{"compound": "In0.25Al0.375Ga0.375As/In0.4375Ga0.5625As0.5625P0.4375 interface, pseudomorphic on InP(110)", "method": "HSE06 + SOC", "ΔEc (In0.4375Ga0.5625As0.5625P0.4375 relative to In0.25Al0.375Ga0.375As) [eV]": -0.242, "ΔEv (In0.25Al0.375Ga0.375As relative to In0.4375Ga0.5625As0.5625P0.4375) [eV]": -0.0190, "theoretical Eg(In0.25Al0.375Ga0.375As) [eV]": 1.11, "theoretical Eg(In0.4375Ga0.5625As0.5625P0.4375) [eV]": 0.844}
{"compound": "monolayer InOCl stacked on monolayer PtSTe", "method": "r²SCAN+rVV10", "binding energy Eb [meV/Å²]": 10.6, "vdW gap width [Å]": 3.61, "interface dipole [eV]": 0.0421}
{"compound": "tetragonal PdS(101) on a γ-AgI(110) substrate", "method": "r²SCAN+rVV10", "ideal work of separation [J/m^2]": 0.924, "minimum distance across the interface d_min [Å]": 2.43, "interface dipole [eV]": -0.247}
{"compound": "monoclinic Cu2GeSe3(010) on a cubic SrTiO3(110) substrate", "method": "r²SCAN+rVV10", "ideal work of separation [J/m^2]": 1.06, "minimum distance across the interface d_min [Å]": 1.83, "interface dipole [eV]": 1.03}
{"compound": "ZrNi2Si3 (zirconium nickel silicide)", "space_group": "I4/mmm, tetragonal", "method": "DFT (r2SCAN)", "negative of the reaction energy with solid Cu [eV per Cu atom]": 0.19, "weight gain in the first step of copper uptake [%]": 10.8}
{"compound": "cubic IrP3(100)/cubic NaCl(100) heterostructure", "method": "r²SCAN+rVV10 with HSE06 band edges", "ΔEv (IrP3 relative to NaCl) [eV]": 2.70, "ΔEc (IrP3 relative to NaCl) [eV]": -3.29}
{"compound": "orthorhombic SrSn(010) on a monoclinic SrGeO3(11-1) substrate", "method": "r²SCAN+rVV10", "minimum distance across the interface d_min [Å]": 2.33, "interface dipole [eV]": -0.921}
{"compound": "fcc Cu(100) on a rock-salt TmN(100) substrate", "method": "r²SCAN+rVV10", "minimum distance across the interface d_min [Å]": 2.12, "interface dipole [eV]": 1.65}